Computed values

crystal & symmetry & system & functional & largest host-atom relaxation distance [Å] \\
\hline
ordered W$_{0.5}$Mo$_{0.5}$Se$_{2}$ & P-6m2 & neutral native selenium interstitial, 24-atom cell & rVV10 & 0.330 \\
B4 OZn & - & neutral native zinc interstitial, 36-atom cell & GGA-PBEsol & 0.214 \\
Li$_{2}$O$_{6}$PTa & R3 & neutral oxygen vacancy (next to 1 P), 40-atom cell & GGA-PBEsol & 0.448 \\
AgBiMo$_{2}$O$_{8}$ & I-4 & neutral interstitial copper atom, 24-atom cell & GGA-PBEsol & 0.123 \\
BaO$_{6}$PbZr$_{2}$ & Amm2 & neutral native lead interstitial, 30-atom cell & GGA-PBEsol & 1.096 \\
rock salt BrNa & - & neutral interstitial copper atom, 32-atom cell & GGA-PBEsol & 0.302 \\
ordered Sn$_{0.3}$Ge$_{0.4}$Si$_{0.3}$ & P1 & neutral germanium vacancy (next to 2 Ge, 1 Si and 1 Sn), 30-atom cell & r2SCAN meta-GGA & 2.089 \\
ordered Rb$_{0.5}$K$_{0.5}$H & R-3m & neutral native hydrogen interstitial, 28-atom cell & GGA-PBE & 1.141 \\
ordered W$_{0.5}$Mo$_{0.5}$S$_{0.5}$Te$_{1.5}$ & P3m1 & neutral native tellurium interstitial, 24-atom cell & r2SCAN+rVV10 & 0.499 \\
AlB2-type B$_{2}$Hf & - & neutral interstitial hydrogen atom, 24-atom cell & GGA-PBEsol & 0.048 \\
AlNbO$_{6}$Pb$_{2}$ & P4/mmm & neutral native aluminum interstitial, 30-atom cell & GGA-PBE & 0.335 \\
Al$_{9}$BaFe$_{2}$ & P6/mmm & neutral native aluminum interstitial, 24-atom cell & r2SCAN meta-GGA & 1.099 \\
Ga$_{3}$PtY & I-4m2 & neutral interstitial oxygen atom, 25-atom cell & r2SCAN meta-GGA & 0.250 \\
Al$_{2}$Ru & Fddd & neutral interstitial oxygen atom, 24-atom cell & GGA-PBEsol & 0.317 \\
alpha-Ge$_{3}$N$_{4}$ & - & neutral native nitrogen interstitial, 28-atom cell & DFT-LDA & 0.349 \\
rutile O$_{2}$Ti & - & neutral interstitial fluorine atom, 24-atom cell & GGA-PBEsol & 1.689 \\
TaTiSi2 & R-3m & neutral O interstitial, 28-atom cell & GGA-PBEsol & 0.208 \\
ordered InAs$_{0.5}$P$_{0.5}$ & P-4m2 & neutral interstitial copper atom, 32-atom cell & GGA-PBEsol & 0.099 \\
ordered Ba$_{0.5}$Sr$_{0.5}$TiO$_{3}$ & P4mm & neutral interstitial hydrogen atom, 30-atom cell & GGA-PBE & 0.264 \\
CGa$_{2}$S & R3m & neutral native gallium interstitial, 28-atom cell & GGA-PBEsol & 0.243 \\
Laves phase Bi$_{2}$Cs & - & neutral native bismuth interstitial, 24-atom cell & r2SCAN meta-GGA & 0.902 \\
CsO$_{7}$Pb$_{2}$RbSn$_{2}$ & P3 & neutral native tin interstitial, 26-atom cell & GGA-PBEsol & 2.934 \\
AlF3 & Pm-3m & neutral O interstitial, 32-atom cell & GGA-PBE & 1.840 \\
AlGa$_{2}$P$_{3}$ & P3m1 & neutral native gallium interstitial, 36-atom cell & GGA-PBEsol & 0.139 \\